{"compound": "Sr2Cu2Al", "space_group": "R-3m", "method": "PET-OMat-S (machine-learned potential)", "ΔH_f [eV/atom]": -0.19}
{"compound": "BaAg2AlS4", "space_group": "I-42m", "method": "r2SCAN+SOC", "remark": "doubtful: it includes the strain energy of another functional's geometry", "ΔH_f [eV/atom]": -1.13}
{"compound": "PbCd2ZnSe4", "space_group": "P1", "method": "DFT (PBEsol)", "ΔH_f [eV/atom]": -0.48}
{"compound": "Cd4SeSTe2", "space_group": "Aem2", "method": "PET-MAD-S 1.6+D3(BJ) (machine-learned potential)", "ΔH_f [eV/atom]": -0.66}
{"compound": "ZnNiN", "space_group": "P4/mmm", "method": "MACE-MPA-0 (machine-learned potential)", "ΔH_f [eV/atom]": 0.24}
{"compound": "Li2CaAg2As2", "space_group": "R-3m", "method": "PET-OMAD-S (machine-learned potential)", "ΔH_f [eV/atom]": -0.63}
{"compound": "Re3Pt12Cu", "space_group": "P4/mmm", "method": "SevenNet-0 (machine-learned potential)", "ΔH_f [eV/atom]": -0.09}
{"compound": "HfP2O6F2", "space_group": "P-3m1", "method": "r2SCAN+D3(BJ)", "ΔH_f [eV/atom]": -3.06}
{"compound": "TiHf2NbO8", "space_group": "Cm", "method": "DFT-LDA", "remark": "doubtful: it includes the strain energy of another functional's geometry", "ΔH_f [eV/atom]": -3.46}
{"compound": "In2ZrI6", "space_group": "R-3", "method": "r2SCAN+rVV10", "ΔH_f [eV/atom]": -1.10}
{"compound": "Bi2Pb2O7", "space_group": "Fd-3m", "method": "HSE06 hybrid DFT", "ΔH_f [eV/atom]": -0.96}
{"compound": "AgAlOSe", "space_group": "P4/nmm", "method": "RPA@r2SCAN", "ΔH_f [eV/atom]": -1.16}
{"compound": "Rh6CuNiGa8", "space_group": "I4/mmm", "method": "N12", "remark": "doubtful: it includes the strain energy of another functional's geometry", "ΔH_f [eV/atom]": -0.69}
{"compound": "FeCuSn", "space_group": "Cmcm", "method": "GAM", "remark": "doubtful: it includes the strain energy of another functional's geometry", "ΔH_f [eV/atom]": 0.09}
{"compound": "ZrHfCu", "space_group": "P4/nmm", "method": "r2SCAN meta-GGA", "ΔH_f [eV/atom]": -0.15}
{"compound": "bulk Janus 3R-MoSSe", "method": "rev-vdW-DF2", "ΔH_f [eV/atom]": -0.85}